DFT results

tetragonal CuPtPd2 (space group P4/mmm, #123) by r2SCAN meta-GGA (remark: without LO-TO splitting) → highest Γ-point phonon frequency 229 cm^-1
rhombohedral GaNiMgSr (space group R3m, #160) by DFT (PBEsol) (remark: without LO-TO splitting) → highest Γ-point phonon frequency 260 cm^-1
rhombohedral Cu3K3P2 (space group R-3m, #166), under an applied pressure of 2 GPa by HSE06 hybrid DFT (remark: without LO-TO splitting) → highest Γ-point phonon frequency 379 cm^-1
triclinic ScKGeBr3Cl3 (space group P1, #1) by DFT (PBEsol) (remark: without LO-TO splitting) → highest Γ-point phonon frequency 295 cm^-1
triclinic PbCd2S2Se (space group P1, #1), constrained to the Cd2HgS2Se lattice by PET-OMAD-S (machine-learned potential) (remark: without LO-TO splitting) → highest Γ-point phonon frequency 255 cm^-1
alpha-MgH2 (space group P42/mnm, #136), under an applied pressure of 3 GPa by r2SCAN meta-GGA (remark: without LO-TO splitting) → highest Γ-point phonon frequency 1612 cm^-1
ScGe2 (space group Cmcm), +3.6% uniaxial strain along [001] by HISS (remark: without LO-TO splitting) → highest Γ-point phonon frequency 276 cm^-1
hexagonal ZnLuMg (space group P-62m, #189) by r2SCAN meta-GGA (remark: without LO-TO splitting) → highest Γ-point phonon frequency 262 cm^-1